a-InGaZnO4, Ga atom (bonded to 5 O; 3.73 Å from the defect) at an O vacancy (charge +2; the missing O was bonded to 3 In and 1 Zn; nearest metals In at 2.1 Å, Zn at 2.2 Å, In at 2.4 Å, In at 2.9 Å and Ga at 3.0 Å) by r2SCAN (remark: such values missed their lab check; a learned potential made the glass; the sign means little, as η is near 1) → quadrupole coupling C_Q of ⁷¹Ga -22.1 MHz, field-gradient asymmetry η 1